Calculated properties

| compound | space group | functional | r2SCAN high-frequency relative permittivity |
|---|---|---|---|
| Ba2CaMoO6 | Fm-3m | r²SCAN | 4.45 |
| lithium barium fluoride (LiBaF3) | Pm-3m | r²SCAN | 2.50 |